At the HSE12 level, SrGe2Te3 (space group P-3m1) shows an elastic Debye temperature of 254.3 K.
According to GGA-PBEsol, C4H14F2CoN2O6 (space group P21/c) has an elastic Debye temperature of 367.2 K.
According to GGA-PBEsol, Ba2CoLiN (space group P4/mmm) (on the lattice of Ba2CoAgN) has an elastic Debye temperature of 271.2 K.
At the SevenNet-l3i5 (machine-learned potential) level, La4CoBi2 (space group P21/m) (remark: doubtful: it relaxed to a cell whose proportions differ from the given one's by over 8%) shows an elastic Debye temperature of 144.5 K.
According to GGA-PBEsol, Ga4YLaCa2Si4 (space group C2/m) has an elastic Debye temperature of 372.0 K.
At the r²SCAN level, CdAu2SiS2Se2 (space group C2) shows an elastic Debye temperature of 157.3 K.
According to HSE, SiN (space group Pnnm) has an elastic Debye temperature of 836.5 K.
According to GGA-PBEsol, Co2N (space group Pnnm) has an elastic Debye temperature of 560.1 K.
At the GGA-PBEsol level, SrLi2Se2 (space group P-3m1) shows an elastic Debye temperature of 311.3 K.
At the r²SCAN level, Pb5S4Se (space group I4/m) shows an elastic Debye temperature of 223.0 K.
According to r²SCAN, Ag3Cr (space group Pm-3m) has an elastic Debye temperature of 244.9 K.
At the MACE-MPA-0 (machine-learned potential) level, Co5Zr (space group P6/mmm) shows an elastic Debye temperature of 432.2 K.
At the r²SCAN level, NbNiMo4 (space group Cmmm) shows an elastic Debye temperature of 374.6 K.
According to GGA-PBEsol, GaCd3Sr4 (space group Pmm2) has an elastic Debye temperature of 157.6 K.
At the LDA level, Al2CdTe4 (space group P-42m) shows an elastic Debye temperature of 196.6 K.
According to BEEF-vdW, LiYbO2 (space group R-3m) has an elastic Debye temperature of 344.0 K.
According to r²SCAN, KSeO4 (space group P-1) has an elastic Debye temperature of 237.0 K.
According to r²SCAN, SnNi3 (space group I4/mmm) has an elastic Debye temperature of 382.4 K.
At the PET-OMat-S (machine-learned potential) level, Au3CoCa2 (space group C2/m) shows an elastic Debye temperature of 173.6 K.
According to GGA-PBEsol, Ni8As2P (space group C2/m) has an elastic Debye temperature of 363.6 K.
According to GGA-PBEsol, TiZrSc6O2 (space group Cm) (same cell size and shape as Sc6HfZrO2) has an elastic Debye temperature of 435.4 K.
According to r²SCAN, CuPdLa2 (space group P4/mmm) has an elastic Debye temperature of 172.1 K.
According to GGA-PBEsol, Y3ScGa4O12 (space group Pm) (on the lattice of Y3ScAl4O12) has an elastic Debye temperature of 616.2 K.
At the MACE-MPA-0 (machine-learned potential) level, GaAlIn6P8 (space group Amm2) shows an elastic Debye temperature of 312.4 K.
At the GGA-PBEsol level, PbSiGe2 (space group Pmm2) (same cell size and shape as SnSiGe2) shows an elastic Debye temperature of 251.0 K.
At the GGA-PBEsol level, ZnCuPdSr (space group R3m) shows an elastic Debye temperature of 242.5 K.
According to GGA-PBEsol, HgCoBa2O4 (space group P2/m) has an elastic Debye temperature of 193.4 K.
According to r²SCAN, GaFeV (space group I4mm) has an elastic Debye temperature of 498.0 K.
According to GGA-PBEsol, PtCo5TaTi (space group Pmm2) has an elastic Debye temperature of 498.1 K.
According to GGA-PBEsol, ZnCu2Sc (space group P4/mmm) has an elastic Debye temperature of 337.0 K.
At the r²SCAN level, InCuSbSe4 (space group Imma) shows an elastic Debye temperature of 224.6 K.
At the vdW-DF2 level, AgPtO2 (space group P2/m) shows an elastic Debye temperature of 254.8 K.